DFT results

Q: What does ωB97X-D3(BJ) give for gaseous TiCl3(hmds) (name: (bis(trimethylsilyl)amido)trichlorotitanium)?
A: The shortest Ti-Cl distance (center to ligand) is 2.188 Å, the longest Ti-Cl distance (center to ligand) is 2.204 Å, the Ti-N distance is 1.807 Å, the smallest Cl-Ti-Cl angle is 106 degrees, the largest Cl-Ti-Cl angle is 114 degrees and the smallest Cl-Ti-N angle is 109 degrees.